{"formula": "InGaZnO4 in a low-density amorphous state at 4.75 g/cm³", "case": "Ga atom (bonded to 4 O at 1.83 to 1.90 Å) (the higher in coupling of 2 such), pristine structure from quench run 3", "xc": "HSE06 on r2SCAN geometries", "remark": "such values missed their lab check; a learned potential made the glass; the sign means little, as η is near 1", "⁷¹Ga QCC (C_Q) [MHz]": -18.3}